Computed values

Formula & Case & Method & Remark & ²H quadrupole coupling constant C_Q [MHz] & η (EFG) \\
\hline
a-InGaZnO4 at a low density of 5.53 g/cm³ & H atom (neighbours Zn at 1.76 Å (which has 3 O), In at 1.82 Å (4 O); nearest O at 2.58 and 2.67 Å) at an O vacancy holding one H (charge +1; as H on metal; the missing O was bonded to 3 In and 1 Zn; nearest metals In at 1.8 Å, In at 2.5 Å, In at 2.8 Å, In at 2.9 Å and Zn at 3.0 Å) & r2SCAN & such values missed their lab check, which had only other elements; a learned potential made the glass & 0.065 & 0.26 \\